First-principles data

Compound, Symmetry, Theory, Remark, Calculated VBM–CBM gap [eV], measured
GaMgSiAs3, #9, HSE06, -, 2.01, -
TmTlTe2, #166, r²SCAN+rVV10, 4f levels left out, 0.78, -
Cs5Co9ZnAs10, I-4, r2SCAN, -, 0.00, -
Ca2MgC3O9, #9, r2SCAN, -, 5.91, -
InBa3N3, #176, HSE06, -, 1.05, -
TaNaSe2, #194, r²SCAN+rVV10, -, 0.69, -
ZnCu3Te4, #121, r2SCAN, -, 0.00, -
Co3FeB4, #31, r2SCAN, -, 0.00, -
LiTaSe2, R3m, HSE06, -, 1.08, -
Sc5MgO8, #216, r2SCAN, -, 0.00, -
Rb3Y2ScSe6, C2/m, HSE06, -, 2.64, -
SnBrF, #4, r2SCAN, -, 3.15, -
Tb5O4F7, #39, HSE06, 4f levels left out, 6.29, -
V2AlFeO8, #2, r²SCAN+U, -, 2.04, -
BeKBAs2, #119, HSE06, -, 0.32, -
Pd6TeS8, Fm-3m, HSE06, -, 0.44, -
Ga7AsN6, R3, DD-RSH-CAM with spin-orbit coupling, -, 2.46, -
Be2MgS3, #9, GW (G₀W₀@r²SCAN), -, 5.88, -
Ca2Na4N, #164, r²SCAN+rVV10, -, 0.00, -
Nb4Ti5Al2Li4O25, #1, HSE06, -, 3.78, -
AgMg2ScSe4, Cmmm, HSE06, -, 1.92, -
LiNbO3-type zinc tin trioxide, #161, G0W0 with spin-orbit coupling, -, 3.56, band gap = 3.4 eV
Sn8LiRb4TeBr3Cl16, #1, HSEsol, -, 3.53, -
cinnabar-type mercury(II) selenide, #154, HSE06, -, 1.42, HgSe (F-43m): band gap = 0.0 eV (zero-gap material)